DFT results

crystal & space group & system & functional & remark & result & measured \\
\hline
Sr2Hf3O8 & C2/m & gap: own, wavelength: 589, thickness: 500 & r2SCAN with independent particles and r2SCAN's gap & - & spread of the onset of absorption between polarisations 0.07 eV; absorption coefficient at 589 nm 0.00 per μm; limiting solar efficiency of a film 500 nm thick 0.0 %; electronic permittivity by independent particles 3.74; Abbe number 34.3 & - \\
ErO(NO3) & Aem2 & - & r2SCAN meta-GGA & - & electronic permittivity by r2SCAN 2.98 & - \\
V6FeGe & Pm-3 & - & r2SCAN meta-GGA & - & density 6.98 g/cm³; energy above competing phases 23 meV/atom; cohesive energy 4.78 eV/atom; states at Fermi level 1.00 per eV per atom & - \\
SrCa2(PO4)2 & R-3m & - & HSE06, of the electrons alone, at long wavelengths & - & birefringence 0.014; refractive index 1.706 & - \\
Pr6Ni2N & C2/m & - & r2SCAN meta-GGA & 4f moments left out; the magnetic order is undecided & largest atomic moment 0.05 μB; magnetisation 0.03 T; size of the spin polarisation at Fermi level 3 %; lead of parallel spins over the best other order 1 meV per magnetic atom & - \\
Pt2AsSe & P-6m2 & - & r2SCAN+rVV10 & - & plasma frequency along a 5.87 eV; plasma frequency along b 5.87 eV; plasma frequency along c 7.60 eV; highest plasma frequency of any direction 7.60 eV & - \\
InSe3 & P1 & - & DD-RSH-CAM with spin-orbit coupling & - & calculated band gap 1.82 eV & - \\
LaAuO3 & Pbcm & - & r2SCAN meta-GGA & - & density 8.43 g/cm³; energy above competing phases -58 meV/atom; cohesive energy 5.27 eV/atom & - \\
lead dioxide & Pnma & - & r2SCAN meta-GGA & - & density 9.93 g/cm³; energy above competing phases 65 meV/atom; cohesive energy 3.73 eV/atom; states at Fermi level 0.02 per eV per atom & PbO2 (P42/mnm): density = 9.3 g/cm³; PbO2 (tetragonal, P42/mnm): cohesive energy = 3.3235 eV per atom (0 K) \\
B20 rhodium silicide & P213 & (100) surface plane & DFT (PBEsol) & - & surface energy 1.70 J/m2 & - \\
HfMnSi & Pnma & - & r2SCAN, with independent particles & - & film's extinction coefficient k at 365 nm 2.23; film's refractive index n at 365 nm 2.66 & - \\
Zr2N2Se & P63/mmc & - & r2SCAN meta-GGA & - & density 6.27 g/cm³; energy above competing phases -155 meV/atom; cohesive energy 6.59 eV/atom & - \\